Simulation summary

PBEsol predicts that a (11$\bar{2}$0) slab of Sn$_{2}$KAsBr$_{2}$ (P$\bar{6}$m2) (4.2 Å thick) has an ionisation energy of 4.50 eV.

PET-MAD-S 1.6 (machine-learned potential) gives a (010) slab of NbTaAsP (Pc) (9.6 Å thick) a surface energy of 1.94 J/m².

LDA predicts that an isolated sheet of SnTaTe$_{4}$ (P2/m) (1 ML) (remark: doubtful) has a near-Fermi-level density of states (DOS, window half-width ≈ 0.2 eV) of 0.347 states/eV per atom.

r²SCAN gives a (010) slab of GaAu (Pnma) (3.7 Å thick) an E$_{vac}$ − E$_{F}$ of 4.72 eV.

PBEsol predicts that a (11$\bar{2}$0) slab of MoTiN$_{2}$ (P$\bar{6}$m2) (5.7 Å thick) has a near-Fermi-level density of states (DOS, window half-width ≈ 0.2 eV) of 0.723 states/eV per atom.

PBE+D3(BJ) gives a sheet of TaSnS4 (P2/m) (2 layers) a cleaving energy of 0.44 J/m².

PBEsol predicts that VTaTe$_{5}$Se$_{3}$ (P1) (remark: doubtful: it includes the strain energy of another functional's geometry) has a mixing energy relative to TaVTe$_{8}$ and TaVSe$_{8}$ in the P422 structure of -3.595 meV atom⁻¹.

PBEsol predicts that $\mathrm{V_{N}}^{0}$ (next to 2 Si) in Zr$_{3}$Si$_{3}$N$_{8}$ (R3) (28-site supercell) has a displacement d$_{max}$ of the most displaced host atom of 0.313 Å.

PBEsol gives a (100) slab of epsilon-SnCu$_{3}$ (Pmmn) (6.4 Å thick) an E$_{vac}$ − E$_{F}$ of 4.66 eV.

PET-MAD-S 1.6 (machine-learned potential) predicts that Ga$_{4}$Ta$_{2}$ScYAs$_{4}$ (C222) has a B$_{0}$ of 111 GPa.

PBE predicts that Ti-site vanadium in C54 titanium disilicide (Fddd) (12.5% V substitution) has a near-Fermi-level density of states (DOS, window half-width ≈ 0.4 eV) of 0.340 states/eV per atom.

PBEsol predicts that a (100) slab of AlGaInSb$_{3}$ (Imm2) (8.9 Å thick) has an ionisation energy of 4.63 eV.